Computed values

Neutral Oᵢ in Hg₃SeTe₂ (space group P3m1) (36-atom cell) was studied in DFT (r2SCAN), where its maximum displacement of a host atom from its unrelaxed position equals 0.644 angstrom.
Zn₄Mg₅ (space group I4/mmm) was studied in DFT (LDA), where its DOS within ~0.2 eV of EF equals 0.360 states/eV per atom.